Simulation summary

a free-standing (111) film of 3 cation layers cut from polar orthorhombic (Pca21) HfO2 (polar axis c, with 4 H2O taken up on each face per 45 Å² cell) was studied in r2SCAN on r2SCAN+rVV10 geometries (remark: not checked against measurements; includes the effect of the field from its faces' net charge), where its slab energy in excess of the bulk crystal and free H<sub>2</sub>O at 0 K, divided by the total area of both surfaces equals -0.268 J/m^2 and its total energy referenced to the bulk monoclinic (P21/c) crystal and isolated H<sub>2</sub>O molecules at T = 0 K equals -63.6 meV per cation.